Crystal, Space group, Theory, Formation enthalpy [eV/atom], measured
Bi₂Cs₂InNa, "Ibam, no. 72", r2SCAN+rVV10, -0.57, -
Co₃Ga₉Lu₂, "Cmcm, no. 63", r2SCAN meta-GGA, -0.43, -
Zr8Ir5Ag3Sn6Sb2, I-43m, HSEsol, -0.83, -
Li₂O, "P4₂/mnm, no. 136", r2SCAN meta-GGA, -1.91, Li2O (Fm-3m): formation enthalpy = -594 kJ/mol (298 K)
MoN₂Y, "Pnma, no. 62", r2SCAN meta-GGA, -1.31, -
Li₄NbO₁₂Ta₃, "R3, no. 146", r2SCAN meta-GGA, -2.91, -
B₂O₄V, "C2/c, no. 15", r2SCAN+U, -2.55, -
IrLiPSc, "F4̄3m, no. 216", r2SCAN meta-GGA, -0.84, -
post-perovskite Fe₂O₃, -, r2SCAN+U, -1.53, "Fe2O3 (haematite, R-3c): formation enthalpy = -824.2 kJ/mol (298.15 K)"
GaO₅SnV, "P1̄, no. 2", r2SCAN+U, -2.16, -
Ge₂InRbSn₃, "Pc, no. 7", r2SCAN meta-GGA, -0.09, -
AsBi₂S₂, "C2/m, no. 12", rev-vdW-DF2, -0.27, -